DFT-PBEsol gives the neutral Sn vacancy (V_Sn) in stannite-type Cu2HgSnS4 (32-site supercell, all Δμ = 0 relative to the elemental phases) (remark: doubtful: it includes the strain energy of another functional's geometry) a formation energy of 3.78 eV.

SevenNet-0 (machine-learned potential) predicts that a neutral W-on-Zr antisite (site 2 of 3) in Zr3WTiC5 (space group R3m) (30-atom cell, from the pure elements) has a formation energy of 1.56 eV.